## non-crystalline HfO<sub>2</sub> with F, in reconstructed form, recoil ejection of F from the surface, kick along the outward normal to the F atom, which has 2 F-Hf bonds to the surface and lies 1.66 Å below the highest atom, 1.19 nm² cell at 0 K, one trajectory after a recoil of 10.02 eV
r²SCAN molecular dynamics results
remark: a learned potential made the glass
elevation of F relative to its starting height at an elapsed time of 55.55 fs: 3.55 Å
elevation of F relative to its starting height at an elapsed time of 68.13 fs: 4.08 Å